DFT results

compound  space group  system  theory  remark  integrated spin density summed over all Bi sites [electrons]  integrated spin density summed over all O sites [electrons]  integrated spin density summed over all Ti sites [electrons]
anatase TiO2  I41/amd  Bi on Ti's site, charge 0, spin 1/2, about D2d symmetry  r2SCAN on HSE06 geometries  this charge is never the stable one  0.20  0.63  0.16